DFT results

Within r2SCAN+U, AcCrOsO6 in P312 is found to have a states at the Fermi level of 0.079 per eV per atom.